DFT results

LAK on r²SCAN geometries gives a Zn atom (bonded to 4 O and 1 H; to 4 O without the defect; 1.86 Å from the defect) at an O vacancy holding one H (charge -1; as H on metal; the missing O was bonded to 2 In and 2 Zn; nearest metals In at 1.4 Å, In at 2.3 Å, Zn at 2.4 Å, Zn at 3.1 Å and Zn at 3.1 Å) in amorphous 2:1:3 indium-gallium-zinc oxide (remark: such values missed their lab check; a learned potential made the glass; it may ionize in a larger cell; metals trap two of the electrons, and in HSE06 such forms are almost never as stable as charge +1) a ⁶⁷Zn quadrupole coupling constant (C_Q) of -18.5 MHz.
HSE06 on r²SCAN geometries predicts that a Zn atom (bonded to 4 O at 1.92 to 2.24 Å) in amorphous oxide of Ga and Zn in the atomic ratio 5:1 (defect-free, quenched sample 4) (remark: such values missed their lab check; a learned potential made the glass; the sign means little, as η is near 1) has a ⁶⁷Zn quadrupole coupling constant (C_Q) of -20.9 MHz.